DFT results

Zr3FeCu (C2/m) was studied in PET-OMat-S (machine-learned potential) (remark: doubtful), where its lowest zone-center optical phonon frequency (negative if imaginary) equals 75.05 cm^-1. Within SevenNet-l3i5 (machine-learned potential), Au3Ag2In (P-6m2) is found to have a lowest zone-center optical phonon frequency (negative if imaginary) of 22.87 cm^-1. CdZn4Se3Te2 (Imm2) was studied in Stillinger-Weber (force field), where its lowest zone-center optical phonon frequency (negative if imaginary) equals 49.79 cm^-1. Within PET-OMat-S (machine-learned potential), Mg6RhAg (I4/mmm) is found to have a lowest zone-center optical phonon frequency (negative if imaginary) of 73.28 cm^-1. Ir2NiO6 (P42/mnm) was studied in PET-OMat-S (machine-learned potential), where its lowest zone-center optical phonon frequency (negative if imaginary) equals 97.19 cm^-1. Sr2Pd2Bi3 (C2/m) was studied in PET-MAD-S 1.6 (machine-learned potential), where its lowest zone-center optical phonon frequency (negative if imaginary) equals 39.33 cm^-1. Within PET-OMat-S (machine-learned potential), HfMoO4 (I41/amd) is found to have a lowest zone-center optical phonon frequency (negative if imaginary) of 97.22 cm^-1. Within PBEsol, La3Zn2Sn2 (Immm) is found to have a lowest zone-center optical phonon frequency (negative if imaginary) of 38.84 cm^-1. ZrTaCoSi2 (I-4m2) was studied in PBEsol, where its lowest zone-center optical phonon frequency (negative if imaginary) equals 104.2 cm^-1. Co4GaSe8 (F-43m) was studied in PET-OMat-S (machine-learned potential), where its lowest zone-center optical phonon frequency (negative if imaginary) equals 94.03 cm^-1. AgP3O8 (C2/m) was studied in PBEsol, where its lowest zone-center optical phonon frequency (negative if imaginary) equals -64.87 cm^-1. Within PBEsol, Fe7Co (P-6m2) is found to have a lowest zone-center optical phonon frequency (negative if imaginary) of 84.85 cm^-1. Within PBEsol, Ti2ZnSn (I4/mmm) is found to have a lowest zone-center optical phonon frequency (negative if imaginary) of 153.0 cm^-1. Nb4Mo (I4/m) was studied in PBEsol, where its lowest zone-center optical phonon frequency (negative if imaginary) equals 167.2 cm^-1. Within PBEsol, Pd8In (I4/mmm) is found to have a lowest zone-center optical phonon frequency (negative if imaginary) of 119.7 cm^-1. MgSc2Se (R-3m) was studied in PET-OMat-S (machine-learned potential), where its lowest zone-center optical phonon frequency (negative if imaginary) equals 139.4 cm^-1. Sc3SnO (P4/mbm) was studied in PBEsol, where its lowest zone-center optical phonon frequency (negative if imaginary) equals 81.42 cm^-1. In2GaAl2As5 (C2) was studied in PBEsol, where its lowest zone-center optical phonon frequency (negative if imaginary) equals 69.09 cm^-1. Within PBEsol, TaW2Mo (Imm2) is found to have a lowest zone-center optical phonon frequency (negative if imaginary) of 151.3 cm^-1. Within PET-OMat-S (machine-learned potential), Ga2BP3 (P3m1) is found to have a lowest zone-center optical phonon frequency (negative if imaginary) of 74.32 cm^-1. Ba4MgIn (P4/mmm) was studied in PET-MAD-S 1.6 (machine-learned potential), where its lowest zone-center optical phonon frequency (negative if imaginary) equals 25.40 cm^-1. V5MnRu4 (P4/mmm) was studied in PBEsol, where its lowest zone-center optical phonon frequency (negative if imaginary) equals 67.83 cm^-1. Within PBEsol, NiCuAl2 (Fm-3m) is found to have a lowest zone-center optical phonon frequency (negative if imaginary) of 142.1 cm^-1. CoPdNi3 (R3m) was studied in PBEsol, where its lowest zone-center optical phonon frequency (negative if imaginary) equals 74.16 cm^-1. TiTa4Mn5 (P4/mmm) was studied in PET-OMat-S (machine-learned potential), where its lowest zone-center optical phonon frequency (negative if imaginary) equals 48.63 cm^-1. Within PET-OMat-S (machine-learned potential), Pt5NiGeSi2 (I-4m2) is found to have a lowest zone-center optical phonon frequency (negative if imaginary) of 55.81 cm^-1. Within PET-MAD-S 1.6+D3(BJ) (machine-learned potential), RaSb2O6 (P-31m) is found to have a lowest zone-center optical phonon frequency (negative if imaginary) of 92.61 cm^-1. Within MEAM (force field), FeCo4Ni7 (P-1) is found to have a lowest zone-center optical phonon frequency (negative if imaginary) of 137.0 cm^-1. Y2VAsO8 (I-4m2) was studied in SevenNet-0+D3(BJ) (machine-learned potential), where its lowest zone-center optical phonon frequency (negative if imaginary) equals 80.88 cm^-1. Within PET-MAD-S 1.6 (machine-learned potential), ordered InP0.75As0.25 (P3m1) is found to have a lowest zone-center optical phonon frequency (negative if imaginary) of 40.81 cm^-1. FrYO2 (P63/mmc) was studied in PBEsol, where its lowest zone-center optical phonon frequency (negative if imaginary) equals 33.82 cm^-1. Mo2CoNiSi2 (R3m) was studied in PBEsol, where its lowest zone-center optical phonon frequency (negative if imaginary) equals 107.6 cm^-1.